DFT results

crystal & symmetry & case & method & remark & result \\
\hline
a-In-Ga-O (cation ratio In:Ga = 2:1) & - & In atom (bonded to 6 O; 3.97 Å from the defect) at interstitial H (charge +1; as a hydroxyl; nearest metals Ga at 2.4 Å, In at 2.7 Å, Ga at 2.8 Å, Ga at 3.0 Å and In at 3.2 Å) & LAK on r²SCAN geometries & such values missed their lab check, which had only other elements; a learned potential made the glass & C_Q(¹¹⁵In) 305 MHz \\
amorphous TiO2 with 4.1 OH per nm² & - & dimethylbis(methylcyclopentadienyl)hafnium adsorbed, 1.46 nm² cell & ωB97M-V//r²SCAN+rVV10 & not checked against measurements; one patch of a glass that a learned potential made & adsorption energy for molecular (undissociated) adsorption, negative if favourable -1.31 eV \\
4H-polytype SiC, (0001) surface with bilayer steps, remaining dangling bonds terminated by H & - & reaction F* + H* → HF(g) (recombinative desorption) at two neighbouring atoms of a step's edge (C-F and C-H), lateral cell area of 2.62 nm² & rev-vdW-DF2//r²SCAN+rVV10 & r2SCAN+rVV10 missed its lab check on barriers; a higher saddle may lie on the way; a spin crossing wasn't calculated; its electronic state is in doubt; other bonds change too; the surface rearranged as it relaxed & barrier for the back reaction of the adsorbed products 0.54 eV \\
c-In$_{2}$O$_{3}$ & - & Au in an interstitial position, optimal growth conditions for doping, Au at 0 eV on a chemical-potential scale where the pure element is 0 & r²SCAN with HSE06 band edges + a hydrogenic model with r²SCAN's band mass & a lower state may be missing; not checked against measurements & defect formation energy at the valence band maximum (q = 0) 4.49 eV \\
SiClI$_{3}$ on Si-terminated HfSi(210) (b < c < a setting) & - & - & rev-vdW-DF2 & an adsorbate has partly split; a pose with a barely broken bond is lower; some starts fell apart, so it may be short-lived & smallest bond length between Cl of the adsorbate and Hf of the surface 2.72 angstrom; minimum Si-Si bond length between adsorbate and surface 2.42 angstrom; smallest bond length between I of the adsorbate and Hf of the surface 2.82 angstrom; chlorine–silicon bond length in the adsorbate 2.66 angstrom; max. Si-I bond length (adsorbate) 3.11 angstrom \\
gas-phase reaction MoCl5 + Si(NH2)4 → Mo(NHSi(NH2)3)Cl4 + HCl & - & second reactant: a molecular model of an amino group; surface modeled: silicon nitride & r²SCAN-D4//ωB97X-D3(BJ) (ωB97X-V for some structures) & not checked against measurements; the new group bends back onto the metal, which a surface may not allow & Δ$_{r}$H(298 K) -59.8 kJ mol⁻¹ \\
the reaction MoO(CH3)F3* + H* → MoOF3* + CH4* on Mo(110) & - & - & RPBE//rev-vdW-DF2 & only an estimate, as no saddle converged & activation energy relative to the separately adsorbed reactants 1.31 eV \\
(0001) surface of rhenium carrying 1.0 F per nm² on the terrace & - & etch step *ReF3 + *F → ReF4(g) (the Re is an adatom, and takes F from the terrace), A = 1.05 nm² per surface cell & r²SCAN+rVV10 & the open-shell product is less sure & zero-point energy correction to the reaction energy, products separated -0.01 eV \\
gas-phase reaction NbCl$_{5}$ + HI → NbCl$_{4}$I + HCl & - & - & ωB97X-D3(BJ) & - & newly formed Nb–I bond distance in product 1 2.60 angstrom; Mayer bond order between the newly bonded Nb and I atoms in the first product 1.27; Hirshfeld charge of Nb in the first product 0.68 e; new H–Cl bond length in the second product 1.28 angstrom; second-product Mayer bond order for the newly created H–Cl bond 0.99 \\
C & Fd$\bar{3}$m, No. 227 & uniaxial strain ⊥ (100), zero transverse strain & r2SCAN & not checked against measurements; in r2SCAN an instability sets in before the peak & σ$_{ideal}$ (uniaxial strain, first true-stress peak) 235.1 GPa; engineering tensile strain at peak stress 39 %; ratio of theoretical strength to longitudinal modulus 0.211 \\
P21/c HfO$_{2}$ with 3.12% of the cations replaced by Lu and 3.12% by Ta & - & zero pressure, one Hf$_{30}$LuTaO$_{64}$ SQS & HSE06 on r²SCAN+rVV10 geometries & not checked against measurements & calculated energy gap (counting any defect levels) 5.26 eV \\
wurtzite GaN & - & Co in an interstitial position, charge +2, spin 3/2, about C3v symmetry, nucleus: Ga with 4 N at 1.93 to 2.00 Å, 4.03 Å from the atom with the most spin, mean of 3 alike & HSE06 & the isotropic part lacks core polarization & ⁶⁹Ga A-tensor eigenvalue of least magnitude 20.8 MHz; gallium-69 hyperfine parameter along the principal axis of second-strongest coupling 20.8 MHz; largest-magnitude principal value of the ⁶⁹Ga hyperfine tensor 28.1 MHz \\
monoclinic HfO2 & P21/c & interstitial Au, in the growth that favours it most, with chemical potentials relative to the elements of 0 eV for Au & r²SCAN with HSE06 band edges & a lower state may be missing; an unsure finite-size correction; not checked against measurements & defect formation energy at the valence band maximum (q = +3) -1.14 eV \\
V_O in a-Ga-Zn-O (Ga:Zn = 2:1) & - & realization no. 3 of the 168-atom cell & HSE06 + transition-state theory with r²SCAN prefactors & a learned potential made the glass; not checked against measurements & base-10 logarithm of the defect diffusivity in cm²/s at 100 °C in the +2 charge state -25.1; base-10 logarithm of the defect diffusivity in cm²/s at 200 °C in the +2 charge state -19.8; base-10 logarithm of the defect diffusivity in cm²/s at 300 °C in the +2 charge state -16.4; base-10 logarithm of the defect diffusivity in cm²/s at 400 °C in the +2 charge state -14.0 \\
neutral Ca atom interacting with a neutral Se atom in vacuum & - & lowest state found, impact parameter b = 0, vs. E$_{cm}$ & scalar-relativistic PBE0 & not checked against measurements & classical turning point at 1 eV 1.861 angstrom; classical turning point at 3 eV 1.779 angstrom; classical turning point at 10 eV 1.598 angstrom; classical turning point at 30 eV 1.339 angstrom; classical turning point at 100 eV 1.043 angstrom; classical turning point at 300 eV 0.779 angstrom \\
gaseous methoxo(methyl)bis(methylcyclopentadienyl)zirconium (Zr(MeCp)2Me(OMe)) & - & Zr atom (bonded to O and 11 C), free gas-phase molecule & r²SCAN on r²SCAN+rVV10 geometries & - & net Bader charge of the zirconium atom in the ground state 2.19 e; Q$_{Bader}$ of Zr (final state, incl. core-hole charge) 2.03 e \\